According to r2SCAN-D4//ωB97X-D3(BJ), the gas-phase dissociative electron attachment e⁻ + MgCp(NEt2) → MgCp⁻ + NEt2 (remark: not checked against measurements) has a reaction threshold energy from thermochemistry at 0 K of 2.03 eV.
At the PBE0-D3(BJ)//ωB97X-D3(BJ) level, the gas-phase dissociative electron attachment e⁻ + AlMe2(NC4H8) → AlMe2 + NC4H8⁻ (ligand: pyrrolidino) (remark: not checked against measurements) shows a reaction threshold energy from thermochemistry at 0 K of 3.38 eV.
According to ωB97M-V//ωB97X-D3(BJ), the reaction GaCl2(NiPr2)(g) + e⁻ → GaCl2(g) + NiPr2⁻(g) (remark: not checked against measurements) has a reaction threshold energy from thermochemistry at 0 K of 2.40 eV.
According to r2SCAN-D4//ωB97X-D3(BJ), the gas-phase dissociative electron attachment e⁻ + Fe(CO)4(PMe3) → Fe(CO)4⁻ + PMe3 (remark: not checked against measurements; the double hybrid and the other functionals disagree) has a reaction threshold energy from thermochemistry at 0 K of -0.23 eV.
According to ωB97M-V//ωB97X-D3(BJ), the gas-phase dissociative ionization e⁻ + Si(NMe2)4 → Si(NMe2)3 + NMe2⁺ (rearranged) + 2 e⁻ (remark: not checked against measurements) has a reaction threshold energy from thermochemistry at 0 K of 10.07 eV.
According to B2GP-PLYP-D3(BJ)//ωB97X-D3(BJ), the gas-phase dissociative ionization e⁻ + GaCl2(hfac) → GaCl(hfac)⁺ + Cl + 2 e⁻ (hfac: hexafluoroacetylacetonato) (remark: not checked against measurements) has a reaction threshold energy from thermochemistry at 0 K of 11.64 eV.
According to PBE0-D3(BJ)//ωB97X-D3(BJ), the gas-phase dissociative electron attachment e⁻ + Ti(OMe)3(OSiMe3) → Ti(OMe)2(OSiMe3)⁻ + OCH3 (remark: not checked against measurements) has a reaction threshold energy from thermochemistry at 0 K of 3.80 eV.
According to ωB97M-V//ωB97X-D3(BJ), gas-phase dissociative electron capture by PCl2(hmds) giving neutral PCl2 and the hexamethyldisilazide anion (hmds: bis(trimethylsilyl)amido) (remark: not checked against measurements) has a reaction threshold energy from thermochemistry at 0 K of 1.11 eV.
According to B2GP-PLYP-D3(BJ)//ωB97X-D3(BJ), the gas-phase ion-pair formation e⁻ + GeCl3(hfac) → GeCl3⁺ + hfac⁻ + e⁻ (hfac: hexafluoroacetylacetonato) (remark: not checked against measurements) has a reaction threshold energy from thermochemistry at 0 K of 7.47 eV.
According to r2SCAN-D4//ωB97X-D3(BJ), the gas-phase dissociative electron attachment e⁻ + Co(CO)2(NO)(PMe3) → Co(CO)2(NO)⁻ + PMe3 (remark: not checked against measurements) has a reaction threshold energy from thermochemistry at 0 K of 0.16 eV.
According to PBE0-D3(BJ)//ωB97X-D3(BJ), the gas-phase dissociative electron attachment e⁻ + BMe2(NiPr2) → BMe(NiPr2)⁻ + CH3 (remark: not checked against measurements) has a reaction threshold energy from thermochemistry at 0 K of 4.32 eV.
At the CCSD(T)//ωB97X-D3(BJ) level, the gas-phase dissociative ionization e⁻ + TaCl4Br → TaCl3Br⁺ + Cl + 2 e⁻ (remark: not checked against measurements) shows a reaction threshold energy from thermochemistry at 0 K of 10.64 eV.